Computed values

Q: What does r2SCAN+rVV10 give for a C atom (in a molecule with no bond to the surface; bonded to 3 H and C; one of 3 alike) of intact adsorbed tBuCOOH on OH-terminated amorphous SiO₂ (4.1 OH nm⁻²) (adsorption density 0.69 nm⁻²) (remark: one small patch, and a learned potential made the glass; the surface is metastable, as it has a lower form)?
A: The carbon–hydrogen bond length is 1.09 angstrom, the interatomic distance between bonded C atoms is 1.54 angstrom and the height z (z = 0 at the top heavy atom of the adsorbate-free surface) is 1.2 angstrom.